Simulation summary

ωB97M-V//ωB97X-D3(BJ) gives the exit-channel complex of the gas-phase MoOCl₄ + AlH(CH₃)₂ → MoH(O)Cl₃ + Al(CH₃)₂Cl ligand exchange (2S+1 = 1) (remark: not checked against measurements) a ΔH_298 with respect to the isolated reactants of -200.2 kJ mol⁻¹.
ωB97M-V//ωB97X-D3(BJ) gives the precursor complex in the gas-phase ligand metathesis of WOF₄ with Zn(C₂H₅)₂ giving WO(C₂H₅)F₃ and Zn(C₂H₅)F (2S+1 = 1) (remark: not checked against measurements) a ΔH_298 with respect to the isolated reactants of -30.0 kJ mol⁻¹.
PBE0-D3(BJ)//ωB97X-D3(BJ) gives the reactant complex (RC) for the addition reaction WO₂Cl₂ + H₂O → WO(OH)₂Cl₂ in the gas phase (2S+1 = 1) (remark: not checked against measurements) a ΔH_298 with respect to the isolated reactants of -37.3 kJ mol⁻¹.
PBE0-D3(BJ)//ωB97X-D3(BJ) gives the precursor complex in the gas-phase ligand metathesis of RuF₅ with SiH₂Cl₂ giving RuClF₄ and SiH₂ClF (quartet electronic state) (remark: not checked against measurements) a ΔH_298 with respect to the isolated reactants of -81.2 kJ mol⁻¹.